hybrid DFT (HSE06) predicts that barium selenite [P2₁/m, monoclinic] has a computed band gap of 5.26 eV. hybrid DFT (HSE06) predicts that NbTiCN [P6̄m2, hexagonal] (on the lattice of NbMoCN) has a computed band gap of 0.00 eV. DFT (r2SCAN) gives LaBiCu₂O₂Te₂ [P4mm, tetragonal] (on the lattice of LaYCu2O2Te2) a lowest optical phonon at the zone centre (negative if imaginary) of 32.81 cm⁻¹. hybrid DFT (HSE06) predicts that Ti₄In₂CO [P3̄m1, trigonal] has a density of states within about 0.2 eV of the Fermi level of 0.367 states/eV per atom. DFT (PBEsol) gives PtPd2Cd [P4/mmm] a volume of 15.6 Å³/atom. r2SCAN+D3(BJ) predicts that Pt₅Se₆Te₄ [P3m1, trigonal] (at 1.5 GPa) has a change in volume of -2.680 %. DFT (r2SCAN) gives K₂SnCd₂Te₄ [C2/m, monoclinic] (remark: without LO-TO splitting) a top optical phonon of 164 cm-1. MACE-MPA-0 (machine-learned potential) predicts that Ti₂TaSn [Cmcm, orthorhombic] has an energy of formation of -0.27 eV/atom. r2SCAN+D3(BJ) predicts that Bi₂OS₂ [P4/nmm, tetragonal] (+3% biaxial strain in the (110) plane) (remark: without LO-TO splitting) has a top optical phonon of 470 cm-1. r2SCAN+rVV10 predicts that NiV [Pm3̄m, cubic] has an energy of formation of -0.05 eV/atom. LAK gives Mg₂HfRh₄In [P4/mmm, tetragonal] a volume of 16.4 Å³/atom. DFT (PBEsol) predicts that BaZrSi₂O₇ [C2, monoclinic] has a static permittivity of 13.6. r2SCAN+rVV10 predicts that HfZrCoNi [Amm2] has a density of states within about 0.2 eV of the Fermi level of 0.781 states/eV per atom and a mean Fermi velocity of 2.980 10⁵ m/s. r2SCAN+D3(BJ) gives TiMoS₂Te₂ [P3m1, trigonal] (+4.5% shear strain between [11-20] and [0001]) a mean distance to the nearest neighbour of 2.522 Å, a shortest distance from Mo to its first shell of neighbours of 2.444 Å and a longest distance from Mo to its first shell of neighbours of 2.721 Å. OFR2 gives ZrW₂Mo₂C₅ [P3m1, trigonal] a volume of 10.9 Å³/atom. MACE-MPA-0 (machine-learned potential) predicts that Lu2AgP2O [C2/m] has a shear modulus (Hill average) of 48.67 GPa, a Young's modulus (Hill average) of 125.4 GPa, a Poisson's ratio (Hill average) of 0.289, a longitudinal speed of sound in a polycrystal of 4.428 km/s, a transverse speed of sound in a polycrystal of 2.414 km/s and an elastic Debye temperature of 307.3 K.